Simulation summary

MACE-MPA-0+D3(BJ) (machine-learned potential) run on MgZnO2 [Pm] finished: energy relative to the Pna21 structure = 2.42 meV/atom